crystal, space group, case, method, remark, result
the gas-phase oxidative addition Ru(cod)(CO)2 + H2 → RuH2(cod)(CO)2, -, "cod: 1,5-cyclooctadiene", ωB97M-V//ωB97X-D3(BJ), this method missed its lab check on transition metals' reaction enthalpies, heat of reaction ΔH at 298 K -100.4 kJ mol⁻¹; reaction Gibbs energy ΔrG at 100 °C and 1 bar -51.8 kJ mol⁻¹; reaction Gibbs energy ΔrG at 200 °C and 1 bar -38.5 kJ mol⁻¹; reaction Gibbs energy ΔrG at 300 °C and 1 bar -25.0 kJ mol⁻¹; reaction Gibbs energy ΔrG at 400 °C and 1 bar -11.6 kJ mol⁻¹
O vacancy in W(110)/m-HfO2(010)/W(110) with Δn_O = +5.6 nm⁻², -, "3.9 Å from the electrode's outer plane at interface 1, in the monoclinic HfO2, at a site bonded to 3 Hf, 9.4×10¹³ per cm²", LAK, one site in one model, ΔN_Bader of the electrode due to the defect (positive for electrons gained) 1.11
polar orthorhombic (Pca21) HfO2 with uncompensated vacancies on 1.56% of the O sites, -, "(001) film at -2% biaxial strain, Hf32O63 cell", r²SCAN+rVV10, -, ECN of Hf 6.7; average length of bonds to Hf 2.114 Å; ECN of O 3.4; average length of bonds to O 2.112 Å
ZrSiO4 (amorphous), -, "one He atom, at one cell's lowest site, centred 2.56 Å from the nearest atom of the undisturbed glass, closest contact He to O 2.63 Å", r²SCAN on r²SCAN+rVV10 geometries, not checked against measurements; a learned potential made the glass, incorporation energy relative to the isolated gas species (negative if bound) 0.06 eV
a-InGaZnO4, -, "In atom (bonded to 5 O; 3.83 Å from the defect) at interstitial H (charge +1; as a hydroxyl; nearest metals Ga at 2.5 Å, Ga at 2.6 Å, In at 2.6 Å, Ga at 2.9 Å and Zn at 3.1 Å)", DFT (r2SCAN), "not checked against measurements; a learned potential made the glass; without the cell's charged background, about 0.2 eV higher per unit of positive charge; with the core hole its sign may differ", "initial-state In 1s core-level shift (CLS) from the mean In binding energy in the defect-free film -0.02 eV; In 1s binding energy shift without final-state effects, relative to the same atom in the absence of the defect 0.05 eV"
a-InGaZnO (In:Ga:Zn = 2:1:1), -, "O atom (neighbours Ga at 1.84 Å (which has 4 O), Zn at 2.01 Å (4 O), In at 2.10 Å (5 O); 2.46 Å from the defect) at an O vacancy (charge +2; the missing O was bonded to 2 In and 1 Zn; nearest metals In at 2.2 Å, Zn at 2.4 Å, In at 2.4 Å, In at 3.1 Å and Zn at 3.2 Å)", r²SCAN with half a core hole, such values missed their lab check; a learned potential made the glass, oxygen K-edge absorption threshold shift ΔE relative to the same atom in the absence of the defect -0.64 eV; O K-edge XAS spectral centroid relative to that of the same atom in the absence of the defect -0.27 eV
"borophosphosilicate glass (Si28B6P4O75, B:P:Si = 3:2:14)", -, "reaction P=O + HF → P(F)-OH of one molecule with one P=O bond, at one 1.45 Å bond picked as typical, with the attacked P bonded to O at 1.45, O at 1.57, O at 1.57 and O at 1.58 Å, and the double bond's O to P at 1.45 Å, the 2nd of 2 such", rev-vdW-DF2 on r²SCAN+rVV10 geometries, "barely checked against measurements; the glass is a bond-switching model; probably about 0.2 eV too low, to judge by coupled cluster on molecules", transition-state energy relative to the gas-phase molecule and pristine glass 0.35 eV; activation energy relative to the molecule's lowest-energy state next to the bond 1.13 eV
SiO2 (amorphous), -, one NO molecule, r²SCAN on r²SCAN+rVV10 geometries, not checked against measurements; a learned potential made the glass; the search can miss sites where the gas takes an electron or reacts, "insertion energy at the most favorable site (from the gas phase, negative when bound, median across 5 cells) -0.12 eV"
single oxygen vacancy near the interface between (100)-oriented orthorhombic Hf0.5Zr0.5O2 and the amorphous SiO2 beneath it, -, "4.6 Å into the amorphous SiO2 from interface 2, at a site bonded to 2 Si", DFT (r2SCAN), one site in one model; a metastable level in HSE06; the same calculation in HSE06 missed its lab check, CTL (+1/0) relative to the o-Hf0.5Zr0.5O2 VBM 0.01 eV
gas-phase dissociative ionization e⁻ + BMe(OMe) → BMe⁺ + OCH3 + 2 e⁻, -, -, PBE0-D3(BJ)//ωB97X-D3(BJ), not checked against measurements, thermochemical reaction threshold ΔE(0 K) 13.33 eV
electron-impact ion-pair formation from gas-phase GaBr2I giving GaBrI⁺ and Br⁻, -, -, r²SCAN-D4//ωB97X-D3(BJ), not checked against measurements, thermochemical reaction threshold ΔE(0 K) 7.81 eV
Al2Ti intermetallic, "Cmmm, No. 65", "0.2 at.% excess Ti, with the a axis shorter than b", RPBE + transition-state theory with r²SCAN vibrations, the same calculation in r2SCAN missed its lab check on diffusion in compounds; a lower path may exist, "Ea of the net-transport (non-tracer) diffusivity of Al along a at 300 °C 2.21 eV; base-10 logarithm of the net-transport diffusion coefficient of aluminum along [100], as distinct from its tracer value, in cm²/s at 100 °C -32.3; base-10 logarithm of the net-transport diffusion coefficient of aluminum along [100], as distinct from its tracer value, in cm²/s at 300 °C -21.9; base-10 logarithm of the net-transport diffusion coefficient of aluminum along [100], as distinct from its tracer value, in cm²/s at 400 °C -19.0"
CH2NH2/HfN(100) with mixed Hf/N termination, -, -, r²SCAN+rVV10//rev-vdW-DF2, the same calculation in rev-vdW-DF2 missed its lab check; the program warned about an electronic state, "E_form (ref. CH4(g), NH3(g), H2(g)) -0.01 eV"
B impurity in a Σ7 [-111](321) symmetric tilt boundary of FCC Ir, -, "interstitial, 3.62 solute atoms per nm²", PBEsol + Landauer transport, the same calculation in r2SCAN missed its lab check on pure metals' clean boundaries; may not be converged, ΔγGB (specific resistance change from the clean GB) -0.112 fΩ m²; area-specific resistance 0.611 fΩ m²; average electron reflection coefficient 55.2 %; Landauer conductance divided by cross-sectional area 0.9035 ×10¹⁵ S/m²
amorphous HfO2 with 6.7 OH per 100 Å² of surface, -, "reaction O-H* + HfCpCl3 → O-HfCl3* + CpH (HfCpCl3 = trichloro(cyclopentadienyl)hafnium), 1.19 nm² cell", HSE06-D3(BJ)//r²SCAN+rVV10, r2SCAN+rVV10 missed its lab check on barriers; one patch of a glass that a learned potential made, Ea from the adsorbed state 1.25 eV; saddle-point energy relative to the isolated reactants -1.31 eV
CH3C(C)CCCH3 adsorbed on the Ru(10-11) surface, -, -, rev-vdW-DF2, this method missed its lab check, "E_f (vs. CH4(g), H2(g)) 3.99 eV"